First-principles data

r2SCAN predicts that the (01-12) surface of CaInGe2Te4 (space group R-3m) (remark: perhaps lowered by a distortion) has a specific surface energy of 0.24 J m⁻².